At the r²SCAN level, ZrBeC [P-6m2] shows a 300 K resistivity of 8-nm-wide square nanowires calculated with the r²SCAN functional of 46.0 μΩ-cm. According to r²SCAN, Rh2SbTe2 [P63/mmc] has a 300 K resistivity of 8-nm-wide square nanowires calculated with the r²SCAN functional of 43.6 μΩ-cm. At the r²SCAN level, MgIr4Al3 [P4/mmm, no. 123] shows a 300 K resistivity of 8-nm-wide square nanowires calculated with the r²SCAN functional of 13.2 μΩ-cm and an electronic thermal conductivity at room temperature of 450 W/(m K). At the r²SCAN level, CaRhH3 [Pm-3m, no. 221] shows a 300 K resistivity of 8-nm-wide square nanowires calculated with the r²SCAN functional of 4.5 μΩ-cm. According to r²SCAN, Th3IrGa2Al3 [P-62m, no. 189] has a 300 K resistivity of 8-nm-wide square nanowires calculated with the r²SCAN functional of 51.3 μΩ-cm. According to r²SCAN, ThSbSe [P4/nmm, no. 129] has a 300 K resistivity of 8-nm-wide square nanowires calculated with the r²SCAN functional of 32.4 μΩ-cm. According to r²SCAN, RaAl6Ge2 [I4/mmm, no. 139] has a 300 K resistivity of 8-nm-wide square nanowires calculated with the r²SCAN functional of 17.4 μΩ-cm. At the r²SCAN level, Ni4Be3Si [Im-3m, no. 229] shows a 300 K resistivity of 8-nm-wide square nanowires calculated with the r²SCAN functional of 23.5 μΩ-cm. At the r²SCAN level, NiAs-type titanium monoantimonide shows a 300 K resistivity of 8-nm-wide square nanowires calculated with the r²SCAN functional of 24.9 μΩ-cm. According to r²SCAN, hexagonal Pd2Ge [P-62m, no. 189] has a 300 K resistivity of 8-nm-wide square nanowires calculated with the r²SCAN functional of 29.6 μΩ-cm. At the r²SCAN level, rock-salt thorium monosulfide shows a 300 K resistivity of 8-nm-wide square nanowires calculated with the r²SCAN functional of 21.3 μΩ-cm. At the r²SCAN level, Ni5Be3Si4 [R-3m, no. 166] shows a 300 K resistivity of 8-nm-wide square nanowires calculated with the r²SCAN functional of 22.3 μΩ-cm. At the r²SCAN level, Mg2RhPd [Fm-3m] shows a 300 K resistivity of 8-nm-wide square nanowires calculated with the r²SCAN functional of 25.3 μΩ-cm. According to r²SCAN, V2GeC [P63/mmc] has a 300 K resistivity of 8-nm-wide square nanowires calculated with the r²SCAN functional of 43.0 μΩ-cm. According to r²SCAN, ZrCu2Be3 [P6/mmm] has a 300 K resistivity of 8-nm-wide square nanowires calculated with the r²SCAN functional of 17.0 μΩ-cm. At the r²SCAN level, RhCuBe2 [Fm-3m, no. 225] shows a 300 K resistivity of 8-nm-wide square nanowires calculated with the r²SCAN functional of 19.8 μΩ-cm.